Computed values

compound, case, method, remark, defect level (0/-2) above EV of a-Al2O3 [eV]
V_O near the a-Al2O3/a-SiO2 interface, "a-Al2O3 side, 2.6 Å from interface 1, site with 3 Al nearest neighbors", TASK, one site in one model; not converged with the cell's size; the same calculation in HSE06 missed its lab check, 5.00